First-principles data

- La2Pt3AuAl4 [P-4m2], neutral platinum vacancy (5-fold site), 40-atom cell, from the pure elements: r²SCAN E_form 3.40 eV
- Fe7Co2 [P-3m1]: PET-OMat-S (machine-learned potential) (remark: without LO-TO splitting) top zone-centre optical mode 280 cm⁻¹
- InAl4BP6 [Cm]: r2SCAN-L reciprocal of the direction-averaged inverse hole effective mass 0.357 m₀
- RuPt14Pd [P4/mmm], neutral Ru-on-Pt antisite (site 1 of 5), 32-atom cell: GGA-PBEsol N(E) within ~0.4 eV of E_F 1.444 states/eV per atom
- Al2BAs3 [Imm2], (100) surface plane, 11.2 Å film: PBEsol+D3(BJ) (remark: doubtful: it includes the strain energy of another functional's geometry) specific surface energy 1.05 J/m^2
- Sn2O3 [R-3], ultrathin sheet, 2 layers: sX-LDA calculated band gap 3.18 eV
- Sr2Pd2Bi3, slab cut parallel to the (100) plane, about 11 Å thick (on the ordered crystal's own axes), with Sb for the outermost Bi: vdW-DF-cx N(E) within ~0.2 eV of E_F 0.311 states/eV per atom
- RhZn2Ga [P6_3/mmc], (0001) surface plane, 7.9 Å film: r2SCAN+D3(BJ) specific surface energy 1.42 J/m^2